[HSE06 hybrid DFT] Si_2Ge≡Ge• dangling bond with added Cl, near the SiO2/relaxed Si0.5Ge0.5(001) interface, at a depth of 0.5 Å in the Si0.5Ge0.5 from interface 2 (remark: one site in one model; the site was built around H, so may be tight; a lower structure may be missing; not checked against measurements): E_b(Cl) at constant q = 0 (vs. free Cl atom, E_b > 0 means bound) = 3.25 eV, binding energy relative to an isolated Cl atom (positive if bound) with the Fermi level at the valence band maximum of Si0.5Ge0.5 = 3.25 eV, energy cost of removing the bound Cl as a free atom with E_F at mid-gap of Si0.5Ge0.5 = 2.93 eV, energy gain on capture of a neutral Cl atom from vacuum (Fermi level at the Si0.5Ge0.5 conduction-band minimum, positive if exothermic) = 2.46 eV
[HSE06+D3(BJ)] an S vacancy with added Cl near the interface of amorphous HfO2 on monolayer WS2, 1.5 Å into the monolayer WS2 from interface 1 (remark: one site in one model; includes a wider rearrangement of the stack; not checked against measurements): E_b(Cl) at constant q = 0 (vs. free Cl atom, E_b > 0 means bound) = 3.34 eV
[r2SCAN meta-GGA] regular Si-Si bond with added Cl near the interface of Si4O5N2 on Si(001), 1.0 Å deep in Si, measured from interface 1 (remark: one site in one model; not checked against measurements): E_b vs. free Cl atom (E_F = E_V of Si, positive if bound) = 2.38 eV
[HISS] dangling bond on a Ga atom bonded to three N, with Cl added, near the interface of SiO2 on the polar orientations of Al0.25Ga0.75N, cation-polar (0001) Al0.25Ga0.75N/SiO2 interface #1, site 0.6 Å into Al0.25Ga0.75N (remark: one site in one model; the site was built around H, so may be tight; a lower structure may be missing; the passivant doesn't stay bonded at the defect; the defect moves or rebonds away from this site; not checked against measurements): E_b(Cl) at constant q = 0 (vs. free Cl atom, E_b > 0 means bound) = 3.84 eV, binding energy relative to an isolated Cl atom (positive if bound) with the Fermi level at the valence band maximum of Al0.25Ga0.75N = 0.27 eV, energy cost of removing the bound Cl as a free atom with E_F at mid-gap of Al0.25Ga0.75N = 2.57 eV, energy gain on capture of a neutral Cl atom from vacuum (Fermi level at the Al0.25Ga0.75N conduction-band minimum, positive if exothermic) = 3.49 eV
[HISS] O-deficient site (V_O) with added Cl close to the a-HfO2/a-SiO2 interface, at a depth of 2.7 Å in amorphous HfO2 from interface 1 (remark: one site in one model; not checked against measurements): E_b(Cl) at constant q = +1 (vs. free Cl atom, E_b > 0 means bound) = 3.30 eV, E_b(Cl) at constant q = 0 (vs. free Cl atom, E_b > 0 means bound) = 3.22 eV, E_bind of Cl (isolated-atom reference, positive = stable against loss of the atom), E_F at the amorphous HfO2 CBM = 5.03 eV
[HISS] N vacancy with added Cl near the Si3N4/Si(001) interface, 0.1 Å deep in Si, measured from interface 1 (remark: one site in one model; the defect moves or rebonds away from this site; includes a wider rearrangement of the stack; not checked against measurements): E_b(Cl) at constant q = 0 (vs. free Cl atom, E_b > 0 means bound) = 3.87 eV, energy required to remove Cl as a free atom with E_F at the center of the Si bandgap = 3.87 eV, energy required to remove Cl as a free atom with E_F at the bottom of the Si conduction band = 3.64 eV
[r2SCAN meta-GGA] Ge dangling bond (backed by three O) with added Cl near the interface of nitrided GeO2 on Ge(001), at a depth of 5.1 Å in amorphous GeO2 from interface 1 (remark: one site in one model; the site was built around H, so may be tight; a lower structure may be missing; not checked against measurements): E_b(Cl) at constant q = 0 (vs. free Cl atom, E_b > 0 means bound) = 3.81 eV, energy required to remove Cl as a free atom with E_F at the bottom of the Ge conduction band = 3.70 eV